Calculated properties

compound  case  theory  remark  core-level Ir 4f7/2 binding energy (from the Fermi level, calibrated to one measured line) [eV]  core-level Ir 4f7/2 binding-energy shift (relative to the substrate's own line) [eV]
Ir(111) surface with a 1/4 ML (2×2) oxygen overlayer in fcc hollow sites  surface Ir atom (bonded to 9 Ir, and to Cl of the adsorbate; 1.3 Å below the adsorbate-free surface's top heavy atom; one of 3 alike) beside reacted MoOCl4 (split into Cl3MoO (on Ir and O) and Cl (on Ir)), surface coverage 0.98 nm⁻²  RPBE ΔSCF on r2SCAN+rVV10 geometries  its lab check passed, but had no case like this; other products may be lower  60.55  -0.26